Computed values

- As2Fe3Ti2 [R3m, No. 160], neutral vacancy on the iron sublattice (site 2 of 3), cell size N_atoms = 28: GGA-PBEsol average outward displacement of the defect's nearest neighbors -0.038 Å, max. displacement of host atoms 0.223 Å
- CsLaIn2I6 [R3], Cd substituting for In (site 1 of 2), 12.5% Cd: N12-SX calculated largest energy gap near the Fermi level 1.358 eV, calculated HOMO-LUMO gap 0.571 eV, total spin magnetic moment of the cell 1 μB, largest local magnetic moment (spin contribution) 0.319 μB
- Ni3AuInBi [P3m1]: r²SCAN lattice parameter along the a axis 4.444 Å, unit-cell edge length c 5.462 Å
- Cu3La4O4S4 [Fmm2, No. 42], neutral vacancy on the copper sublattice (site 2 of 2), 30-site supercell, all Δμ = 0 relative to the elemental phases: r²SCAN defect formation energy 1.09 eV
- CdLi2Se2SiTe2 [C2, No. 5]: PET-OMAD-S (machine-learned potential) Voigt–Reuss–Hill shear modulus 9.88 GPa, isotropic Young's modulus in the Voigt–Reuss–Hill (VRH) scheme 26.57 GPa, highest zone-center phonon frequency of the computed cell 416.1 cm⁻¹, formation energy referenced to the I-42m phases of Li2CdSiSe4 and Li2CdSiTe4 2.340 meV atom⁻¹, Poisson's ratio (Hill) 0.345, speed of sound (longitudinal, polycrystalline) 3.051 km/s
- barium titanate [C2221, No. 20], substitutional lead impurity at the titanium site (site 1 of 2), 1 out of 6: r²SCAN lattice parameter along the a axis 5.816 Å, lattice parameter b 10.03 Å, unit-cell edge length c 14.20 Å, ⟨d⟩ from the doped site to its 6 NNs 2.142 Å, atomic volume change ΔΩ/Ω0 3.675 %
- Y3GaSe2 [Immm]: r²SCAN density of states within about 0.2 eV of the Fermi energy 0.205 states/eV per atom
- F2O3Te2 [P-1, No. 2], freestanding sheet, 2 layers thick: PET-OMAD-S+D3(BJ) (machine-learned potential) energy of cleavage 0.75 J m⁻²